At the GGA-PBEsol level, ScCd in Pm-3m (on the lattice of AgCd) shows a mean nearest-neighbour (NN) spacing of 2.867 Å and a Sc-site bond length averaged over the 8 nearest neighbours of 2.867 Å. According to GGA-PBEsol, Ti2CN in P4/mmm (on the lattice of Zr2CN) has a mean nearest-neighbour (NN) spacing of 2.305 Å and a Ti-site bond length averaged over the 6 nearest neighbours of 2.306 Å. At the GGA-PBEsol level, TiC in Fm3̄m (on the lattice of ZrC) shows a mean nearest-neighbour (NN) spacing of 2.336 Å and a Ti-site bond length averaged over the 6 nearest neighbours of 2.336 Å. According to GGA-PBEsol, TiSiC₂ in P4̄m2 (on the lattice of GeSiC2) has a mean nearest-neighbour (NN) spacing of 1.906 Å and a Ti-site bond length averaged over the 4 nearest neighbours of 1.986 Å. According to GGA-PBEsol, GaCu2 in I4/mmm (on the lattice of ScCu2) has a mean nearest-neighbour (NN) spacing of 2.655 Å and a Ga-site bond length averaged over the 10 nearest neighbours of 2.702 Å. At the GGA-PBEsol level, TaB2 in P6/mmm (on the lattice of HfB2) shows a mean nearest-neighbour (NN) spacing of 2.036 Å and a Ta-site bond length averaged over the 12 nearest neighbours of 2.496 Å. According to GGA-PBEsol, MgS in Fm3̄m (on the lattice of MgSe) has a mean nearest-neighbour (NN) spacing of 2.724 Å and a S-site bond length averaged over the 6 nearest neighbours of 2.724 Å. According to r²SCAN, NbZrTi₂N₄ in P4/mmm (on the lattice of HfZrTi2N4) has a mean nearest-neighbour (NN) spacing of 2.165 Å and a Nb-site bond length averaged over the 6 nearest neighbours of 2.202 Å.